DFT (r2SCAN) predicts that Au2Ta (space group I4/mmm, #139) has a formation energy of -0.1 eV per atom.